Simulation summary

We ran r2SCAN meta-GGA on Cu1 F6 Sn1 (space group #15) and found that its calculated smallest direct band-gap energy E_g,dir is 1.14 eV and its calculated E_g (with SOC) is 1.04 eV.
We ran r2SCAN meta-GGA on Hf1 Mo1 Ti1 Zn1 (space group #99) and found that its zz component of the Hf electric-field-gradient tensor in its principal axis system is 5.36 ×10²¹ V/m², its EFG asymmetry (Hf) is 0.00, its size of the Hf NMR quadrupolar coupling C_Q is 437 MHz, its highest pure quadrupole resonance frequency of hafnium is 93.6 MHz, its zz component of the Ti electric-field-gradient tensor in its principal axis system is 1.36 ×10²¹ V/m² and its EFG asymmetry (Ti) is 0.00.
When Au1 Hf1 Mg1 Zn1 (space group #216) is calculated with r2SCAN meta-GGA, the Im ε_inter at ħω = 0.5 eV is 0.72, the Im ε_inter at ħω = 0.75 eV is 16, the Im ε_inter at ħω = 1 eV is 38, the Im ε_inter at ħω = 1.25 eV is 35, the Im ε_inter at ħω = 1.5 eV is 21 and the Im ε_inter at ħω = 2 eV is 12.
When Sr4Mn2O7 (space group P21/c) is calculated with r²SCAN+U, the bulk elastic modulus is 106 GPa.
When Tl2CuAuSe4 (space group I-4) is calculated with r²SCAN+rVV10, the Im ε_inter at ħω = 3 eV is 4.5 and the Im ε_inter at ħω = 5 eV is 6.7.
When Ag1 Ca1 Cl6 Sc1 (space group #163) is calculated with r²SCAN+rVV10, the d_NN(Sc–Cl) is 2.49 Å, the d_NN(Ca–Cl) is 2.71 Å and the d_NN(Ag–Cl) is 2.75 Å.
When Ag2 Hf1 Sn1 (space group #123) is calculated with r2SCAN meta-GGA, the single-crystal elastic constant C11 is 149 GPa, the single-crystal elastic constant C12 is 122 GPa, the single-crystal elastic constant C13 is 77.9 GPa, the single-crystal elastic constant C33 is 126 GPa, the single-crystal elastic constant C44 is 44.0 GPa and the single-crystal elastic constant C66 is 87.2 GPa.
When CrCo5Al4 (space group P4/mmm) is calculated with r2SCAN meta-GGA, the volume magnetization μ_0M is 0.38 T and the Fermi-level spin polarization is 68 %.
When Br6 K1 Pu1 (space group #148) is calculated with r²SCAN+rVV10 shifted to the HSE06 gap, the calculated E_onset − E_g is 0.15 eV, the direct absorption onset at α = 10 μm⁻¹ is 1.78 eV, the absorption coefficient at 589 nm from direct transitions is 13 per μm and the ideal solar cell efficiency for a 0.5 μm thick absorber with direct absorption only is 27.0 %.
When SnIr3Te5 (space group P2/m) is calculated with r2SCAN meta-GGA, the DOS at E_F with SOC is 0.43 per eV per atom.
When KZn2PuCl8 (space group R-3) is calculated with r²SCAN+rVV10 shifted to the HSE06 gap, the direct absorption onset at α = 1 μm⁻¹ is 5.66 eV, the calculated E_onset − E_g is 2.00 eV, the direct absorption onset at α = 10 μm⁻¹ is 6.27 eV, the absorption coefficient at 589 nm from direct transitions is 0.00 per μm and the ideal solar cell efficiency for a 0.5 μm thick absorber with direct absorption only is 0.1 %.
When Ac2 Cd1 O6 Zr1 (space group #14) is calculated with r2SCAN meta-GGA, the m_e*[010] is 0.40 m₀, the electron effective mass in a direction tilted 15 degrees from the a axis is 0.41 m₀ and the effective electron mass at 15° to the ab-plane normal is 0.42 m₀.
When Ca1 Ga1 Mg1 (space group #189) is calculated with r2SCAN meta-GGA, the width of the hyperbolic region is 0.00 eV and the ⟨ε_2^inter⟩ (800–2500 nm) is 25.
When As1 Ga1 Pd3 (space group #26) is calculated with r2SCAN meta-GGA, the Pd 4d PDOS per atom integrated over occupied states is 9.2, the occupied Pd 4d band center relative to the Fermi level is -3.40 eV, the Ga 4s PDOS per atom integrated over occupied states is 1.2, the occupied Ga 4s band center relative to the Fermi level is -6.83 eV, the Ga 4p PDOS per atom integrated over occupied states is 2.0 and the occupied Ga 4p band center relative to the Fermi level is -3.69 eV.
When B2 K1 O6 Sb1 (space group #9) is calculated with r2SCAN meta-GGA, the single-crystal elastic constant C11 is 73.2 GPa, the single-crystal elastic constant C12 is 35.0 GPa, the single-crystal elastic constant C13 is 76.6 GPa, the single-crystal elastic constant C22 is 172 GPa, the single-crystal elastic constant C23 is 20.7 GPa and the single-crystal elastic constant C33 is 117 GPa.
We ran r2SCAN meta-GGA on Ca2 O6 Ru1 Zr1 (space group #14) and found that its single-crystal elastic constant C44 is 80.4 GPa, its single-crystal elastic constant C55 is 66.3 GPa, its single-crystal elastic constant C66 is 102 GPa, its single-crystal elastic constant C15 is 3.7 GPa, its single-crystal elastic constant C25 is -9.1 GPa and its single-crystal elastic constant C35 is 9.3 GPa.